{"formula": "otherwise clean GaAs(001)-β2(2×4)", "case": "reaction H* + H* → H2(g) (recombinative desorption) at a threefold atom at the trench's edge and the dimer atom that it bears (Ga-H and As-H), 2.55 nm² cell", "xc": "ωB97M-V//r²SCAN+rVV10", "remark": "not checked against measurements", "energy of reaction to the separated products [eV]": 0.43, "reaction energy to the adsorbed products, before desorption [eV]": 0.32, "product desorption energy [eV]": 0.11}
{"formula": "the reaction SiCl2CH3* → SiClCH3* + Cl* on Ni(111)", "xc": "r²SCAN+rVV10//rev-vdW-DF2", "remark": "not checked against measurements", "ΔrE for separately adsorbed species [eV]": -0.63}
{"formula": "amorphous Al2O3 with 7.2 OH per nm², carrying the product of Mo(cht)(CO)3 → Mo(cht)(CO)2* + CO", "case": "reaction Mo(cht)(CO)2* + H2 → MoH(CO)2(cht·H)*, slab cell with a surface area of 1.11 nm²", "xc": "r²SCAN+rVV10", "remark": "not checked against measurements; one patch of a glass that a learned potential made; the slab has a lower form", "reaction energy from the separated reactants to the adsorbed products [eV]": 0.62}
{"formula": "Ir(111) with 1.0 F/nm² on the terrace", "case": "etch step *IrF2 + *F → IrF3(g) (the Ir is an adatom, and takes F from the terrace), A = 1.02 nm² per surface cell", "xc": "rev-vdW-DF2//r²SCAN+rVV10", "remark": "not checked against measurements", "reaction energy to the adsorbed products, before desorption [eV]": -0.31}
{"formula": "the reaction AlH(CH3)2Cl* + Ir(CO)3* → Ir(CH3)(CO)3* + AlH(CH3)Cl* on Al/Ir-terminated IrAl(110)", "xc": "rev-vdW-DF2", "remark": "this method puts whole depositions too far uphill; a bond is so stretched that an adsorbate may be little more than its pieces", "ΔrE for separately adsorbed species [eV]": -0.17}
{"formula": "reaction Co(acac)* → Co(CH3C(O)CHC(CH2)O)* + H* on Si-terminated CoSi2(111)", "case": "acac: acetylacetonate", "xc": "rev-vdW-DF2", "remark": "this method puts whole depositions too far uphill", "ΔrE for separately adsorbed species [eV]": -0.14}
{"formula": "step c-[CH₂CH₂CH₂CHCHCH](ad) → chd(ad) + H(ad) on the (321) facet of Mo", "case": "chd: 1,3-cyclohexadiene", "xc": "rev-vdW-DF2", "remark": "not checked against measurements", "ΔrE for separately adsorbed species [eV]": -0.53}
{"formula": "dried a-SiO₂ substrate with strained Si exposed at the surface and free OH at 1.4 groups/nm²", "case": "reaction O-H* + B2H6 → O-B2H5* + H2, slab cell with a surface area of 1.45 nm²", "xc": "r²SCAN+rVV10", "remark": "not checked against measurements; one patch of a glass that a learned potential made; other bonds change too; the slab has a lower form", "ΔEr for non-interacting reactants going to non-interacting products [eV]": -0.53}
{"formula": "*Si₂H₆ → *SiH₃SiH₂ + *H over Cu(111)", "xc": "rev-vdW-DF2", "remark": "not checked against measurements; an adsorbate has partly split", "ΔrE for separately adsorbed species [eV]": -0.14}
{"formula": "dissociation of adsorbed CH₃Cl into adsorbed CH₃ and Cl on the N/Ti-terminated TiN(100) surface", "xc": "r²SCAN+rVV10//rev-vdW-DF2", "remark": "not checked against measurements", "ΔrE for separately adsorbed species [eV]": -1.83}
{"formula": "bare Ru(0001)", "case": "reaction Ru(chd)(CO)3 → C9H7O3Ru* + H* (by C-H scission; Ru(chd)(CO)3 = tricarbonyl(1,3-cyclohexadiene)ruthenium) at a full inhibitor layer of 3-hexyne (bound by hexyne → C6H9* + ½ H2; 3.2 per nm²), less one molecule per cell,, 1.57 nm² cell", "xc": "optB88-vdW//r²SCAN+rVV10", "remark": "not checked against measurements; a product has no bond to the surface, and might desorb", "reaction energy from the separated reactants to the adsorbed products [eV]": 0.43}
{"formula": "reaction Al(CH3O)* → Al* + CH3O* on Al-terminated Al3Ta(110)", "xc": "optB88-vdW//rev-vdW-DF2", "remark": "this method puts whole depositions too far uphill", "ΔrE for separately adsorbed species [eV]": -0.31}
{"formula": "*SiH₂CH₃ → *SiHCH₃ + *H on NbSi₂(10-12) (Si-terminated)", "xc": "rev-vdW-DF2", "remark": "not checked against measurements", "ΔrE for separately adsorbed species [eV]": -0.34}
{"formula": "SiFN(CH₃)₂* → N(CH₃)₂* + SiF* on the Si-terminated C49-TiSi₂(021) surface (a < c < b)", "xc": "RPBE//rev-vdW-DF2", "remark": "not checked against measurements", "ΔrE for separately adsorbed species [eV]": -0.26}
{"formula": "*CF₃ → *CF₂ + *F over Rh(211)", "xc": "r²SCAN+rVV10//rev-vdW-DF2", "remark": "not checked against measurements; the slab's lower magnetic state isn't used", "ΔrE for separately adsorbed species [eV]": -0.87}
{"formula": "surface reaction CN* → C* + N* over the Si-terminated (110) plane of Mo₃Si", "xc": "optB88-vdW//rev-vdW-DF2", "remark": "not checked against measurements", "ΔrE for separately adsorbed species [eV]": 0.36}
{"formula": "Si(100)-(2×1) with two Cl per dimer, one on each dimer atom", "case": "reaction PCl3 → PCl2* + Cl* (opening one of the surface's Si-Si bonds), slab cell with a surface area of 1.18 nm²", "xc": "r²SCAN+rVV10", "remark": "not checked against measurements", "reaction energy from the separated reactants to the adsorbed products [eV]": 1.09}
{"formula": "dissociation of adsorbed CH₃NH into adsorbed CH₂NH and H on the Si/Ti-terminated Ti₅Si₃(0001) surface", "xc": "RPBE//rev-vdW-DF2", "remark": "not checked against measurements; its magnetic state may differ from rev-vdW-DF2's; the program warned about an electronic state", "ΔrE for separately adsorbed species [eV]": -0.72}
{"formula": "AlN(10-10) with OH on every surface Al and H on every surface N, one per atom", "case": "reaction O-H* + HfCl4 → O-HfCl3* + HCl (first ligand exchange), lateral cell area of 0.93 nm²", "xc": "HSE06-D3(BJ)//r²SCAN+rVV10", "remark": "not checked against measurements; other bonds change too", "energy change on going from the separated reactants to the separated products [eV]": -1.29}
{"formula": "reaction Pt(CH3)3(Cp)* + H* → Pt(CH3)2(Cp)* + CH4* on Si-terminated PtSi(011) (axes b < a < c)", "xc": "RPBE//rev-vdW-DF2", "remark": "this method puts whole depositions too far uphill", "ΔrE for separately adsorbed species [eV]": -1.31}
{"formula": "adsorbate-free amorphous HfO₂", "case": "reaction HfCl4 → HfCl3* + Cl*, slab cell with a surface area of 1.19 nm²", "xc": "r²SCAN+rVV10", "remark": "not checked against measurements; one patch of a glass that a learned potential made; other bonds change too", "reaction energy from the separated reactants to the adsorbed products [eV]": -3.98}
{"formula": "*CH₃C(CH)CH₂ → *CH₃C(C)CH₂ + *H on RuAl(100) (Al-terminated)", "xc": "optB88-vdW//rev-vdW-DF2", "remark": "not checked against measurements", "ΔrE for separately adsorbed species [eV]": 0.49}
{"formula": "the reaction MoOBr2* → MoBr2* + O* on Si-terminated hexagonal MoSi2(10-11)", "xc": "rev-vdW-DF2", "remark": "this method puts whole depositions too far uphill", "ΔrE for separately adsorbed species [eV]": 0.30}
{"formula": "hydroxylated monoclinic ZrO₂ (-111) surface with a bridging OH density of 4.5 nm⁻²", "case": "reaction Ru(chd)(CO)3 → RuC9H8O3* (in which its C bonds to the surface's O; Ru(chd)(CO)3 = tricarbonyl(1,3-cyclohexadiene)ruthenium), slab cell with a surface area of 1.33 nm²", "xc": "optB88-vdW//r²SCAN+rVV10", "remark": "not checked against measurements", "reaction energy from the separated reactants to the adsorbed products [eV]": -0.35}